Simulation summary

- Ru-for-Ni substitution at the Σ7 (321)[-111] STGB of CsCl-type NiAl, substitutional at the most compressed Ni site, one solute per 0.92 nm²: DFT (r2SCAN) (remark: not checked against measurements) ΔE_seg from a substitutional site in bulk NiAl (negative = attractive) 0.45 eV